Calculated properties

formula; space group; case; method; result
rhombohedral SrThBr6; R-3, no. 148; -; PET-MAD-S 1.6 (machine-learned potential); formation energy from the elements -2.27 eV/atom
NaC2S2; C2/m; -; r2SCAN; formation energy from the elements -0.20 eV/atom
tetragonal In4AsPSb2; I-4, no. 82; +2% [001] uniaxial strain, lateral dimensions fixed; HSE06; "calculated direct gap Eg,dir 0.392 eV; strain energy 3.719 meV/atom; σ_uniaxial (tensile > 0) 1.584 GPa"
tetragonal HfNi2Cu; I-4m2, no. 119; -; SevenNet-l3i5 (machine-learned potential); average volume per atom 13.5 Å³/atom